## isolated neutral Sr–Zr diatomic system, spin treatment: unrestricted, state: lowest found
scalar-relativistic r²SCAN results
remark: spin-contaminated, so the true ground state's may differ
net number of unpaired spins (2.4 Å apart): 4
net number of unpaired spins (2.6 Å apart): 4